Calculated properties

r²SCAN-D4/SMD//B3LYP-D4 predicts that the aqueous cleavage of the Si-O bond of SiF3-OAs(OH)2 (a cluster model of arsenic-doped oxide) by water (helped by H3PO4) (3 further explicit waters, etchant at 1 mol/L, associative path) (remark: this method missed its lab check; the change with temperature is unreliable) has a log10 of the pseudo-first-order Eyring rate constant per bond in s⁻¹ at 80 °C and 1 mol/L etchant of 7.6 and a log10 of the pseudo-first-order Eyring rate constant per bond in s⁻¹ at 160 °C and 1 mol/L etchant of 6.5.